Calculated properties

zincblende gallium antimonide [No. 216], Pd_Ga | DD-RSH-CAM | d_NN(Pd–Sb) at q = 0 2.55 Å | palladium displacement from the lattice site in the 0 charge state 0.06 Å | d_NN(Pd–Sb) at q = -1 2.54 Å | palladium displacement from the lattice site in the -1 charge state 0.03 Å | d_NN(Pd–Sb) at q = -2 2.54 Å | palladium displacement from the lattice site in the -2 charge state 0.01 Å